Simulation summary

Q: What does r²SCAN+rVV10 give for the reaction Sn (adatom) + In (top layer) → Sn (top layer) + In (adatom) (incorporation of an adatom) on clean InAs(110) (1.57 nm² cell)?
A: The Bader charge of the Sn atom (as an adatom) is 0.29 e and the Bader charge of the Sn atom (in the top layer) is 0.46 e.

Task: estimate the DFT-r2SCAN result for tin incorporated on the gallium sublattice (SnGa) in ordered Ga₀.₂₅Al₀.₇₅P (P-43m) (ordered alloy).
Answer: Bader charge of the Sn atom (defect charge +1) 1.08 e